Calculated properties

Si4Ge3Sn in Cm, -3% biaxial strain in the (001) plane; PET-OMAD-S (machine-learned potential); lowest optical phonon at the zone centre (negative if imaginary): 19.46 cm⁻¹
InAl4GaN6 in Cm; PET-OMAD-S (machine-learned potential); volume: 11 Å³ per atom
Pd3Ag in I4/mmm; r²SCAN (remark: doubtful); Drude plasma energy (along c): 3.902 eV
Ni6InSb in P-6m2; r²SCAN; volume: 13 Å³ per atom
ScRu2P2 in I4/mmm; HSE06; energy of formation: -1.2 eV per atom
AgIr7 in P4/mmm; PET-OMat-S (machine-learned potential) (remark: without LO-TO splitting); top optical phonon: 195 cm⁻¹
MgRuZn in Imma; optB86b-vdW; volume: 16 Å³ per atom
Y2Ni2Cu in Immm; PBEsol; elastic Debye temperature: 264.2 K
WMnNiAl in F-43m, applied [001]–[110] shear of +1.5%; r²SCAN; computed band gap: 0.0 eV
ScZn5 in F-43m, in the unit cell of ScCu5; r²SCAN; mean distance to the nearest neighbour: 2.544 Å; mean distance from the Zn site to its first shell of neighbours: 2.588 Å
NaSr2LaSe4 in P2/m; r²SCAN+SOC; computed band gap: 1.8 eV
ScPdGe in P-62m; r²SCAN; resistivity from phonons at 300 K (in the basal plane): 68.67 μΩ cm; resistivity from phonons at 300 K (along c): 32.17 μΩ cm; electron-phonon coupling constant λ: 0.634; electrons' mean free path at 300 K: 3.223 nm